Calculated properties

crystal	space group	method	splitting (bipolar) [eV]
orthorhombic Mn12F23	Pmm2	r²SCAN+U+rVV10	0.00
Fe2CrO4	Imma	r²SCAN+U	0.69
triclinic manganese dibromide	P-1	r²SCAN+rVV10	0.29
monoclinic Co2MnFe2TiO8	C2/m	r²SCAN+U	0.00
orthorhombic nickel chromate	Cmcm	r²SCAN+U	0.00